{"compound": "amorphous InGaZnO4", "system": "O atom (bonded to 3 In and 1 Zn; 2.23 Å from the defect) at an O vacancy (charge +2; the missing O was bonded to 2 In and 2 Zn; nearest metals Zn at 2.2 Å, In at 2.3 Å, In at 2.4 Å, Zn at 2.5 Å and Zn at 3.4 Å)", "method": "LAK on r²SCAN geometries", "remark": "such values missed their lab check; a learned potential made the glass", "quadrupole coupling C_Q of ¹⁷O [MHz]": 3.36}
{"compound": "(001)-oriented TiO2/SnO2 superlattice in the rutile structure", "system": "layers alternately 3 and 3 cation planes thick, stress-free, space group Amm2, a ≤ b in the ideal rutile setting", "method": "LDA", "remark": "not checked against measurements; undoped rutile TiO2 comes out much too soft", "mean polar displacement of Ti along a [Å]": 0.053, "mean polar displacement of Ti along b [Å]": 0.053, "mean polar displacement of Ti along c [Å]": 0.000}
{"compound": "the gas-phase reaction TaCl3(NMe2)2 → TaCl3(NMe2) + NMe2", "method": "CCSD(T)//PBE0-D3(BJ)", "remark": "not checked against measurements", "bond dissociation enthalpy at 298 K [kJ/mol]": 307.9}
{"compound": "amorphous Al2O3 with 7.2 OH/nm²", "system": "reaction [C2H3O2]* + Mo(CO)6 → [C2H3O2]Mo(CO)5* + CO at a full inhibitor layer of acetic acid (bound by AcOH + OH* → C2H3O2* + H2O; 5.4 per nm²), 10 Pa gas pressure, 1.11 nm² cell", "method": "transition-state theory on HSE06-D3(BJ)//r²SCAN+rVV10", "remark": "not checked against measurements; one patch of a glass that a learned potential made; the reference layer relaxed to a lower form; the slab has a lower form; with estimated vibrations", "Arrhenius activation energy of the reaction from the adsorbed state (250 °C) [eV]": 1.29, "log10 of the rate constant of the reaction from the adsorbed state in s⁻¹ (250 °C)": 0.6, "log10 of the reverse rate constant in s⁻¹ (250 °C)": 7.0, "log10 of the reaction probability per collision (250 °C)": -11.6}
{"compound": "Mo(CH2CHCH2)Cp(CO)2 adsorbed on Mo(110) precovered with 11.4 H per nm²", "system": "1.75 nm² cell", "method": "r²SCAN+rVV10//rev-vdW-DF2", "remark": "the same calculation in rev-vdW-DF2 missed its lab check on clean surfaces; an adsorbed state may be short-lived", "adsorption energy (negative if bound) [eV]": -3.87}
{"compound": "SiH adsorbed on Ni(111)", "system": "cell cross-section 0.85 nm^2", "method": "rev-vdW-DF2", "remark": "at best metastable in rev-vdW-DF2", "work function (15.3 per nm²) [eV]": 4.46, "mean Bader charge per adsorbate (15.3 per nm²) [e]": 0.25}
{"compound": "gaseous SiEt(NMe2)2", "system": "name: bis(dimethylamido)(ethyl)silicon", "method": "binary-encounter-Bethe (BEB) theory on Hartree-Fock orbitals with an ωB97M-V threshold", "remark": "not checked against measurements", "peak total electron-impact ionization cross section [Å²]": 24.2, "electron energy at the peak of the ionization cross section [eV]": 74}
{"compound": "reaction CCHC* → CHC* + C* on Rh(111) precovered with 4.0 CO per nm²", "system": "cell cross-section 1.01 nm^2", "method": "RPBE//rev-vdW-DF2", "remark": "not checked against measurements", "reaction energy (each species adsorbed separately) [eV]": 0.36}
{"compound": "gaseous W(CH3)6", "method": "PBE0-D3(BJ)", "shortest W-C distance (centre to ligand) [Å]": 2.118, "longest W-C distance (centre to ligand) [Å]": 2.168, "intrinsic atomic orbital charge on the central W [e]": 1.52, "Bader charge on the central W [e]": 2.17}
{"compound": "dissociation of Ru(PF3)4⁺ into Ru(PF3)3 and PF3⁺ in the gas phase", "method": "ωB97M-V//ωB97X-D3(BJ)", "remark": "not checked against measurements; a ground state's spin is unsure", "dissociation energy at 0 K [eV]": 5.81}
{"compound": "aqueous cleavage of the Si-N bond of SiF2-NH in the ring SiF2NH(SiH2NH)2 (a cluster model of silicon nitride) by HF with H3O⁺", "system": "1 M pre-complexed etchant, +3 explicit H2O, associative route", "method": "ωB97M-V/SMD//B3LYP-D4", "remark": "this method missed its lab check", "electronic energy of the reactant complex relative to the separated reactants [kJ/mol]": -42.1, "electronic energy of the first transition state relative to the separated reactants (Si-F forms and H transfer) [kJ/mol]": -31.5, "electronic energy of the first intermediate relative to the separated reactants (adduct) [kJ/mol]": -78.6, "electronic energy of the second transition state relative to the separated reactants (2 H transfers) [kJ/mol]": -55.4, "electronic energy of the second intermediate relative to the separated reactants (adduct) [kJ/mol]": -99.6, "electronic energy of the third transition state relative to the separated reactants (Si-N breaks) [kJ/mol]": -80.5}
{"compound": "aqueous half-reaction [SnF3(OH)3]²⁻ + 2 H⁺ + 2 e⁻ ⇌ [SnF3(OH)]²⁻ + 2 H2O", "method": "ωB97M-V/SMD//B3LYP-D4 with no outer waters", "remark": "this method missed its lab check; the method's mean absolute error on like measurements is 0.49 V", "standard reduction potential vs SHE [V]": -0.08}
{"compound": "Ga-Zn-O in the amorphous phase (Ga:Zn at. ratio 5:1)", "system": "O atom (of those within 4 Å) whose 1s level changes most at an O vacancy (charge +2)", "method": "LAK ΔSCF on r²SCAN geometries", "remark": "not checked against measurements; a learned potential made the glass; without the cell's charged background, about 0.2 eV higher per unit of positive charge; some sites include a lasting rearrangement of the glass", "core-level O 1s binding-energy shift (relative to its element's mean in the defect-free film, mean over 7 sites) [eV]": 0.66, "core-level O 1s binding-energy shift (relative to its element's mean in the defect-free film, lowest of 7 sites) [eV]": -0.23, "core-level O 1s binding-energy shift (relative to its element's mean in the defect-free film, highest of 7 sites) [eV]": 1.68}
{"compound": "single Mo adatom on a coherently strained Zn bilayer on a substrate of Cu(111)", "method": "transition-state theory on r²SCAN+rVV10", "remark": "not checked against measurements; the adatom is metastable, as it's lower once it enters or rearranges the surface; functionals disagree on its spin; the added element's arrangement is assumed; only a scale, as the barrier is under 3 kT", "rate per path of hopping in the easiest direction (100 °C) [s⁻¹]": 8.2e+11, "rate per path of hopping in the easiest direction (250 °C) [s⁻¹]": 1.6e+12, "rate per path of hopping in the easiest direction (400 °C) [s⁻¹]": 2.4e+12}
{"compound": "amorphous mixed oxide of indium, gallium and zinc in the atomic proportions 2:1:2", "system": "O atom (bonded to 3 In and 1 Zn; 3.25 Å from the defect) at an O vacancy (charge +2; the missing O was bonded to 2 In and 2 Zn; nearest metals In at 2.4 Å, Zn at 2.7 Å, In at 2.8 Å, Zn at 3.2 Å and In at 3.6 Å)", "method": "LAK on r²SCAN geometries", "remark": "such values missed their lab check; a learned potential made the glass; includes a lasting rearrangement of the glass; the sign means little, as η is near 1", "quadrupole coupling C_Q of ¹⁷O [MHz]": -3.33}
{"compound": "diamond-cubic Ge", "space_group": "Fd-3m", "system": "bismuth–vacancy pair, net spin moment: 1 μB for charge -2, 0 μB for charge -3", "method": "HSE", "remark": "depends on the cell's size", "transition level above valence band (-2/-3) [eV]": 0.58, "transition level below conduction band (-2/-3) [eV]": 0.22}
{"compound": "amorphous mixed oxide of indium, gallium and zinc in the atomic proportions 5:1:6", "system": "In atom (with a share of the trapped electrons; neighbours O at 2.18, 2.25 and 2.27 Å; nearest metal Zn at 2.56 Å; 3.16 Å from the defect) at an O vacancy holding one H (charge -1; as H on metal; the missing O was bonded to 2 In and 2 Zn; nearest metals Zn at 1.9 Å, In at 2.1 Å, In at 2.1 Å, Zn at 2.5 Å and In at 3.2 Å)", "method": "r²SCAN", "remark": "not checked against measurements; a learned potential made the glass; it may ionize in a larger cell; metals trap two of the electrons, and in HSE06 such forms are almost never as stable as charge +1; without the cell's charged background, about 0.2 eV higher per unit of positive charge; with the core hole its sign may differ", "initial-state In 1s binding-energy shift (relative to its element's mean in the defect-free film) [eV]": 0.25, "initial-state In 1s binding-energy shift (relative to the same atom without the defect) [eV]": -0.27}
{"compound": "H-covered Si(001)-2×1, strained by −1.5% in its plane", "system": "neutral Sb atom on Si's site, 2.29 nm² cell", "method": "HSE06-D3(BJ)//r²SCAN+rVV10", "remark": "a state is metallic, and so sensitive to the k-mesh; its electronic state is in doubt; its k-points omit Γ, so the gap may be too wide", "theoretical gap of the thin slab with its surface states (with Sb in the ninth atomic layer) [eV]": 0.05}
{"compound": "bare β-Si3N4 (0001) surface", "system": "Cl atom (bonded to Si of the surface) of reacted BCl3 (split into BCl2 (on N and Si) and Cl (on Si)), surface coverage 0.67 nm⁻²", "method": "HSE06 ΔSCF on r²SCAN+rVV10 geometries", "remark": "its lab check passed, but had no case like this; the surface is metastable, as it has a lower form; other products may be lower", "core-level Cl 2p3/2 binding energy (from the vacuum level of the adsorbate-free surface, calibrated to one measured line) [eV]": 205.16}
{"compound": "gaseous HfF(NH2)⁺", "system": "doublet, cation of: amidofluorohafnium", "method": "ωB97X-D3(BJ)", "zero-point energy [eV]": 0.726, "lowest harmonic wavenumber [cm-1]": 156, "highest harmonic wavenumber [cm-1]": 3602}
{"compound": "pristine p(2×2)-reconstructed Si(100) with buckled dimers", "system": "In atom (in CH3In; bonded to C, and to 2 Si of the surface) of reacted InMe3 (split into CH3In (on Si) and 2 × CH3 (on Si)), surface coverage 0.85 nm⁻²", "method": "r²SCAN ΔSCF on r²SCAN+rVV10 geometries", "remark": "not checked against measurements; other products may be lower", "core-level In 3d5/2 binding-energy shift (relative to In bonded to 3 C in gaseous InMe3) [eV]": -1.06, "initial-state part of the In 3d5/2 shift (relative to In bonded to 3 C in gaseous InMe3) [eV]": 1.58, "final-state (screening) part of the In 3d5/2 shift (relative to In bonded to 3 C in gaseous InMe3) [eV]": -2.64}
{"compound": "tetragonal (P42/nmc) ZrO2 with Si on 12.5% of the cation sites", "system": "stress-free, one quasi-random Zr28Si4O64 cell", "method": "r²SCAN+rVV10", "remark": "this method missed its lab check; the tetragonal cell is distorted, and is tetragonal only on average", "mean static permittivity (at fixed strain)": 28.0, "lowest principal static permittivity (at fixed strain)": 18.6, "middle principal static permittivity (at fixed strain)": 31.6, "highest principal static permittivity (at fixed strain)": 33.9}
{"compound": "an isolated pair of neutral C and Ar atoms", "system": "lowest electronic state found, relative to the separate atoms", "method": "scalar-relativistic LDA", "remark": "not checked against measurements", "interaction energy (1.4 Å apart) [eV]": 2.950, "interaction energy (1.5 Å apart) [eV]": 1.676, "interaction energy (1.6 Å apart) [eV]": 0.879, "interaction energy (1.8 Å apart) [eV]": 0.045, "interaction energy (2 Å apart) [eV]": -0.275, "interaction energy (2.2 Å apart) [eV]": -0.352}
{"compound": "gaseous ethylamine (EtNH2)", "system": "C atom (bonded to 2 H, N and C), isolated molecule", "method": "r²SCAN+rVV10", "shortest bond length C-H [Å]": 1.09, "longest bond length C-H [Å]": 1.10, "bond length C-N [Å]": 1.46, "bond length C-C [Å]": 1.52}